RPBE//rev-vdW-DF2 predicts that adsorbed chlorine atoms on the Al/Cu-terminated η2-CuAl(001) surface, indexed with b < c < a (in-plane cell area 1.23 nm²) (remark: not checked against measurements; the surface itself rearranges; may be far too high, as forms that rebuild the surface were set aside) has an E_form per adsorbate (mean, 10.6 nm⁻², Cl2(g) reference) of -1.61 eV.
RPBE//rev-vdW-DF2 predicts that an adlayer of SiH on Ir(100) (1.19 nm² cell) has an adlayer formation energy per adsorbate at 10.9/nm², with gaseous SiH4 and H2 as reference states of -1.95 eV, an adlayer formation energy per adsorbate at 11.8/nm², with gaseous SiH4 and H2 as reference states of -1.80 eV and an adlayer formation energy per adsorbate at 13.4/nm², with gaseous SiH4 and H2 as reference states of -1.50 eV.
r2SCAN+rVV10//rev-vdW-DF2 gives a layer of adsorbed C2H5 on the Al/Cu-terminated (101) facet of θ-CuAl2 (in-plane cell area 1.41 nm²) (remark: not checked against measurements) an adlayer formation energy per adsorbate at 7.1/nm², with gaseous CH4 and H2 as reference states of 1.35 eV.
RPBE//rev-vdW-DF2 predicts that an adlayer of NiCp on Al-terminated Ni2Al3(10-11) (in-plane cell area 1.21 nm²) (remark: not checked against measurements) has an adsorbate formation energy averaged over the layer, 0.8 nm⁻², with chemical potentials set by Ni(s), CH4(g) and H2(g) of 4.66 eV, an adsorbate formation energy averaged over the layer, 1.7 nm⁻², with chemical potentials set by Ni(s), CH4(g) and H2(g) of 4.70 eV, an adsorbate formation energy averaged over the layer, 2.5 nm⁻², with chemical potentials set by Ni(s), CH4(g) and H2(g) of 4.88 eV, an adsorbate formation energy averaged over the layer, 3.3 nm⁻², with chemical potentials set by Ni(s), CH4(g) and H2(g) of 5.32 eV and an adsorbate formation energy averaged over the layer, 4.1 nm⁻², with chemical potentials set by Ni(s), CH4(g) and H2(g) of 5.98 eV.